Simulation summary

## GeBi2Te4, lead on the bismuth site in a sheet, in-plane εxx = εyy = +1%, 1/8 substitution
PW91 results
remark: doubtful
M_tot per cell: 0.000 μ_B
maximum site-projected spin moment: 0.000 μ_B

## WMoO6 (space group P4mm, no. 99), vanadium on the molybdenum site, sublattice concentration 1/4
DFT (PBE) results
substitutional energy: 0.67 eV

## WS2 (space group P6_3/mmc, no. 194)
r2SCAN meta-GGA results
remark: doubtful: it includes the strain energy of another functional's geometry
enthalpy of formation: -0.93 eV/atom
experimental value: formation enthalpy -259.41 kJ/mol (298 K)

## MnP-type NiGe(100) surface, film 5.4 angstroms in thickness
DFT (PBE) results
workfunction: 4.45 eV

## Mg3ZnSn2O8 (space group R-3m)
r2SCAN+D3(BJ)-ATM results
vt (polycrystal): 3.566 km s⁻¹
elastic Debye temperature θD: 530.7 K

## BSi14Sn15 (space group Cm)
r2SCAN meta-GGA results
calculated largest Eg near the Fermi energy: 0.663 eV
calculated HOMO-LUMO gap: 0.000 eV

## GaAl2P3 (space group P3m1), (11-20) surface, 5.8 Å film
DFT (PBEsol) results
remark: doubtful: it includes the strain energy of another functional's geometry
surface energy: 1.04 J/m^2

## PtNiAl3(11-20) surface (space group P3m1, no. 156), film 4.1 angstroms in thickness
DFT (PBE) results
surface energy: 1.50 J/m^2